Simulation summary

PBE predicts that a sheet of InGaS2 (+0.5% uniaxial strain along a shortest lattice vector) has an a of 3.768 Å, a unit-cell edge length b of 6.527 Å, a mean distance to the closest neighbouring atom of 2.397 Å, a vertical distance between the top and bottom atoms of 4.976 Å, a maximum first-shell bond length around gallium of 2.658 Å and a lateral strain ε_lat (in-plane) of -0.121 %.
PBEsol+D3 gives delafossite CuInO2 ((11-20) biaxial strain, ε = +1.6%) a lowest zone-center optical phonon frequency (negative if imaginary) of 112.3 1/cm.
PBEsol gives trigonal HfMo2CN2 [P-3m1] (in the HfNb2CN2 lattice) a mean distance to the closest neighbouring atom of 2.215 Å and an average distance from the Mo site to its 6 nearest neighbors of 2.225 Å.
GFN1-xTB (tight binding) gives trigonal Si2GeSn [P3m1] ((11-20) biaxial strain, ε = +1.6%) an E_strain of 4.055 meV per atom and an avg. in-plane stress (+ = tension) of 1.677 GPa.
PBEsol gives trigonal Cr5P4I4 [P3m1] ((0001) biaxial strain, ε = +1%) an average volume per atom of 21 A^3/atom.
r2SCAN gives ZrH2 [I4/mmm] (on the lattice of TiH2) a mean density of states in a window of roughly ±0.2 eV centred on E_F of 0.191 states/eV per atom.
PBEsol predicts that forsterite (Mg2SiO4) [Pnma] (+1.6% uniaxial strain along [100]) has an electron effective mass m* of 0.41 m_0.
PET-OMat-S (machine-learned potential) predicts that trigonal barium lanthanum iron oxide Ba2LaFe3O9 [P-3m1] ([11-20] axis strained uniaxially by -2%) has an average volume per atom of 13 A^3/atom.